DFT results

compound & space group & method & formation energy [eV/atom] \\
\hline
cubic Al2RuCo & Fm-3m, #225 & r²SCAN & -0.64 \\
rhombohedral ScNaTe2 & R-3m, #166 & r²SCAN+rVV10 & -1.41 \\
tetragonal Ru3SrKAs3 & P4/nmm, #129 & r²SCAN+rVV10 & -0.64 \\
monoclinic Nb4Ti2N3Cl4F2 & C2/m, #12 & r²SCAN+D4 & -1.75 \\